Simulation summary

Calculations on V5Al3 in #119 with PET-OMAD-S (machine-learned potential) yield an elastic constant C11 of 153.6 GPa, an elastic constant C12 of 165.3 GPa, an elastic constant C13 of 147.9 GPa, an elastic constant C33 of 190.5 GPa and an elastic constant C44 of 86.76 GPa. Calculations on ScHfCuGa in F-43m with DFT-HSE06 yield a density of states within about 0.4 eV of the Fermi level of 0.423 states/eV per atom, a spin polarisation near the Fermi level of -5.98 % and a largest spin moment on one atom of 0.300 μB. Calculations on a neutral Ge vacancy in Y2Zn6Ge3 in #157 (33-atom supercell) with DFT-PBEsol yield a density of states within about 0.4 eV of the Fermi level of 0.270 states/eV per atom. Calculations on a substitutional N impurity at the S site (next to 4 Sc and 2 Sn) in Sc2SnS4 in #123 (x_N = 25%) with optB88-vdW yield a density of states within about 0.4 eV of the Fermi level of 0.128 states/eV per atom. With DFT-HSE06, we obtain for a neutral Pt vacancy (next to 8 Mg and 4 Pt) in Mg6Pt5Au in #10 (24-atom supercell) a density of states within about 0.4 eV of the Fermi level of 0.228 states/eV per atom. With PET-MAD-S 1.6 (machine-learned potential), we obtain for a neutral Ge vacancy (site 3 of 3) in Ba2InGa3Ge4 in #115 (30-atom supercell, referenced to the pure elements) a formation energy of 0.79 eV. Calculations on Au4Ag4GaSn in #5 with DFT-r2SCAN yield a volume of 17.9 Å³/atom. With r²SCAN-L, we obtain for Ta4FeRh(101) surface in #124 (7.8 Å thick film) a density of states within about 0.2 eV of the Fermi level of 1.080 states/eV per atom. Calculations on the neutral Ag self-interstitial in Ag2Te3Mo3O16 in #5 (24-atom supercell) with DFT-r2SCAN yield a largest shift of a host atom of 1.488 Å. With DFT-r2SCAN, we obtain for Cu4SnSiSe2Te4 in #8 a density of states within about 0.4 eV of the Fermi level of 0.221 states/eV per atom and an energy of mixing from Cu2SiSeTe2 and Cu2SnSeTe2 in the Cmc21 structure of 2.055 meV/atom. With DFT-r2SCAN, we obtain for Ga substituting for Al in VMoMnFeAl in R3m (1 in 7) a lattice constant a of 4.077 Å, a lattice constant c of 12.95 Å, a mean distance from the doped site to its 14 nearest neighbours of 2.692 Å and a change in volume per atom of -0.029 %. Calculations on S substituting for O (site 3 of 3) in Lu2Ge2O7 in C2/m (1 in 21) with CAM-B3LYP yield a computed widest gap near the Fermi level of 7.607 eV and a computed gap between filled and empty levels of 7.607 eV. Calculations on Mg2Pt3Pd8 in #2 with vdW-DF-cx yield a density of states within about 0.4 eV of the Fermi level of 1.093 states/eV per atom. Calculations on HfTi5C2N4 in #25 with DFT-HSE06 yield a density of states within about 0.4 eV of the Fermi level of 0.278 states/eV per atom. With DFT-PBEsol, we obtain for a substitutional Pb impurity at the Ga site (8-fold site) in La2Pt4PdGa3 in #21 (substitution level 1/9) a substitution energy of 0.59 eV. Calculations on a neutral Pd-on-Se antisite in YPd3Se4 in Pm-3n (32-atom cell, from the pure elements) with DFT-r2SCAN yield a formation energy of 2.19 eV. Calculations on AcScTeO6(11-20) surface in #149 (8.0 Å thick film) with DFT-PBEsol yield a surface energy of 1.26 J/m2. Calculations on VRh4Pt4 in #139 with PET-OMat-S (machine-learned potential) yield a bulk modulus of 246 GPa. Calculations on the (10-10) surface of MgIn2 in P-62m (9.7 Å film) with DFT-r2SCAN yield a mean distance to the nearest neighbour of 3.026 Å, a distance between the film's outermost nuclei of 8.103 Å and a shortest distance between two atoms of 3.002 Å. Calculations on Mg6Bi2N in #225 with DFT-HSE06 yield a density of states within about 0.4 eV of the Fermi level of 0.294 states/eV per atom. Calculations on a neutral Pd vacancy in PdAu2Zn2 in #166 (35-atom supercell, referenced to the pure elements) with DFT-HSE06 (remark: doubtful: it includes the strain energy of another functional's geometry) yield a formation energy of 1.48 eV. With DFT-r2SCAN, we obtain for a substitutional Si impurity at the Ge site in Ti4AlGeC2 in #187 (substitution level 1/4) a lattice constant a of 3.069 Å, a lattice constant c of 13.28 Å, a mean distance from the doped site to its 12 nearest neighbours of 2.894 Å and a change in volume per atom of -0.387 %. Calculations on CaNb2Ru3 in #123 with DFT-HSE06 yield a density of states within about 0.4 eV of the Fermi level of 0.378 states/eV per atom, a shear modulus (Hill average) of 87.23 GPa, a Young's modulus (Hill average) of 219.1 GPa, an elastic constant C11 of 339.9 GPa, an elastic constant C12 of 94.98 GPa and an elastic constant C13 of 66.82 GPa. With DFT-HSE06, we obtain for a substitutional P impurity at the Se site in In2TeSe in #166 (substitution level 1/7) a density of states within about 0.4 eV of the Fermi level of 0.380 states/eV per atom. Calculations on lacunar spinel V4GeSe8(001) surface in #216 (5.0 Å thick film) with LDA+SOC yield a density of states within about 0.2 eV of the Fermi level of 0.775 states/eV per atom, a largest spin moment on one atom of 0.629 μB and a largest orbital moment on one atom, in size of 0.009 μB. With DFT-PBEsol, we obtain for a neutral Zn-on-Cu antisite in Sr2CuZn2Sb3 in P63/mmc (48-atom cell) (remark: doubtful: the moment doesn't fit the electron count, so bands are partly filled on this k-mesh) a net spin moment of the cell of 0.654 μB and a largest spin moment on one atom of 0.047 μB. With MACE-MPA-0 (machine-learned potential), we obtain for neutral antisite Sc on the Y sublattice (site 1 of 2) in La2Y3ScTe6 in #2 (36-atom supercell, referenced to the pure elements) a formation energy of 0.58 eV. Calculations on CsTlI4 in P21/c with DFT (LDA) yield a formation energy of -1.06 eV/atom. With PBEsol+DMFT, we obtain for Ti4SnBiN2 in #187 a largest lasting moment of a d shell in the paramagnet of 0.129 μB and a largest instantaneous moment of a d shell of 1.574 μB. Calculations on a neutral Ge vacancy in SnGeSTe in #6 (32-atom supercell, referenced to the pure elements) with DFT-r2SCAN (remark: doubtful: it includes the strain energy of another functional's geometry) yield a formation energy of -1.00 eV. Calculations on MnFe3Sn2F12 in #5 with DFT-HSE06 yield a largest spin moment on one atom of 4.426 μB. With rev-vdW-DF2, we obtain for Cd2HgSSe2 in #36 (remark: doubtful: it includes the strain energy of another functional's geometry) a formation energy of -0.44 eV/atom.